α-AlF3(01-12), five-coordinated site, ligand transfer F* + HBr → Br* + HF, which hands Br to a top Al atom (originally bonded to 5 F), 1.92 nm² cell by ωB97M-V//r2SCAN+rVV10 (remark: not checked against measurements) → reactant adsorption energy before reaction (negative means binding) -0.86 eV
Ru (P6_3/mmc), interstitial C paired with interstitial H, 96-site supercell, 3.49 Å apart, sharing 1 host neighbour, C beside 6 Ru, H beside 6 Ru by RPBE on rescaled r2SCAN geometries (remark: not checked against measurements) → binding energy of the complex (positive if association is favoured) -0.030 eV
diamond cubic Si (Fd-3m), Zn on Si's site next to interstitial Cr, net spin 3 μB at charge +1 and 4 μB at charge 0 by DD-r2SCAN → charge-state transition level (+1/0) referenced to the VBM 0.42 eV, charge-state transition level (+1/0) under the CBM 0.73 eV
gas-phase reaction SiI(OCH3)3 + HI → SiI2(OCH3)2 + CH3OH by transition-state theory with Eckart tunneling on ωB97M-V//ωB97X-D3(BJ) (remark: this method missed its lab check on rates) → log10 of the per-collision reaction probability at 100 °C in the high-pressure limit -16.6, log10 of the per-collision reaction probability at 200 °C in the high-pressure limit -14.1, log10 of the per-collision reaction probability at 300 °C in the high-pressure limit -12.4, log10 of the per-collision reaction probability at 400 °C in the high-pressure limit -11.2
bare Ni(111), C atom (in CO; bonded to O, and to 3 Ni of the surface) of reacted Mo(CO)6 (split into C5MoO5 (on Ni) and CO (on Ni)), coverage 1.20 per nm² by RPBE ΔSCF on r2SCAN+rVV10 geometries (remark: its lab check passed, but had no case like this; other products may be lower) → C 1s core-level binding energy (CLBE, Fermi-level reference, aligned to one measured peak) 285.20 eV
Al2SbAs (P-4m2), interstitial Mo (Mo_i), an ordered alloy, in the growth that favours it most, with chemical potentials relative to the elements of -0.18 eV for Mo by r2SCAN+rVV10 with HSE06 band edges (remark: a lower state may be missing; not checked against measurements) → formation energy at the VBM for charge state +2 1.63 eV, formation energy at the VBM for charge state +1 1.87 eV, formation energy at the VBM for charge state 0 2.71 eV, formation energy (E_F = E_g/2) 2.53 eV
PtAl2 (Fm-3m), disorder due to antisite defects, long-range order parameter 0.00, where 1 is ordered and 0 random by PBEsol (remark: the lattice partly rebuilt itself on relaxing; a cell changed shape, which a film might not allow) → typical Pt–Pt nearest-neighbor distance 2.88 Å, typical distance d(Pt–Al) to the closest Al atom 2.48 Å, typical Al–Al nearest-neighbor distance 2.70 Å
Ga–N bond cleavage in Ga(OH)2(H2O)-NHGa(OH)2(H2O) (GaN cluster model) by HF2⁻ and NH4⁺ in aqueous solution, 3 further explicit waters, etchant at 1 mol/L, its parts already together, a path on which the metal first binds the new group by ωB97M-V/SMD//B3LYP-D4 (remark: this method missed its lab check; includes the metal's uptake of water; the metal may hold too few waters; forms with a further bridge, which can be much lower, were left out) → electronic energy of TS1 (Ga–F bond formation) relative to the isolated reactants -87.9 kJ/mol
Ir(111), with a quarter layer of O in fcc hollows (2×2), O atom (in C3CoNO4; bonded to C; O-C 1.13 Å) of reacted Co(CO)3(NO) (split into C2CoNO3 (on Ir) and CO (on Ir and O)), coverage 0.98 per nm² by PBEsol ΔSCF on r2SCAN+rVV10 geometries (remark: not checked against measurements; other products may be lower; a charge-transfer final state, so the main line may lie higher) → O 1s BE shift (after adding the work function of the surface without adsorbates, reference: O attached to C in Co(CO)3(NO) vapor) -1.55 eV
underdense amorphous InGaZnO4 of density 5.53 g/cm³, In atom (neighbours O at 2.09, 2.10, 2.10, 2.20 and 2.24 Å; nearest metal In at 3.12 Å; 5.58 Å from the defect) at an O vacancy with one H 2.6 Å away (charge 0; as H on metal; the missing O was bonded to 1 Ga and 3 Zn; the metals nearest to the vacant site are Ga at 2.0 Å, Zn at 2.3 Å, Zn at 2.6 Å, Zn at 2.8 Å and Zn at 3.3 Å) by r2SCAN (remark: a learned potential made the glass; the structure isn't a minimum in HSE06; it may ionize in a larger cell; this form is never the stable one in HSE06) → l = 0 component of the spin population in the atom's PAW augmentation sphere 0.003 electrons, n_p↑ − n_p↓ within the atomic PAW sphere 0.001 electrons, atomic d spin population ρ_d within the PAW radius 0.000 electrons
amorphous Ga-Zn oxide (Ga:Zn = 5:1), Ga atom (bonded to 5 O; 2.92 Å from the defect) at interstitial H (charge -1; as a hydroxyl; nearest metals Ga at 2.3 Å, Ga at 2.5 Å, Ga at 2.6 Å, Zn at 2.7 Å and Ga at 2.9 Å) by r2SCAN (remark: such values missed their lab check; a learned potential made the glass; metals trap two of the electrons) → C_Q (e²qQ/h) of ⁷¹Ga -13.3 MHz, EFG tensor asymmetry 0.81
gas-phase protolysis Ti(CH3)2Cp2 + HCOOH → Ti(HCOO)(CH3)2Cp + CpH by PW6B95-D3(BJ)//ωB97X-D3(BJ) (remark: the same calculation in ωB97M-V missed its lab check on transition metals' reaction enthalpies) → reaction enthalpy ΔH_r (298 K) 10.0 kJ/mol